Simulation summary

We ran SevenNet-0 (machine-learned potential) on the (100) surface plane of AgO<sub>6</sub>V<sub>2</sub> (P-1, No. 2) (6.9 Å film) and found that its surface energy is 0.27 J/m2.
We ran r2SCAN on the (10-10) surface of Nb2PdAl3 (P63/mmc) (13.5 Å film) and found that its surface energy is 2.17 J/m2.